Computed values

In on As's site near the interface of HfO2 on In-terminated InAs(001), 1.1 Å into the InAs from interface 2, the lower cation-terminated (001) face of InAs against HfO2, at a site bonded to 4 In; HISS (remark: one site in one model; one charge is only metastable; includes a wider rearrangement of the stack; not converged with the cell's size; the same calculation in HSE06 missed its lab check); trap energy E$_T$ − E$_V$ for the +4/+3 transition, with respect to the InAs valence band: 1.00 eV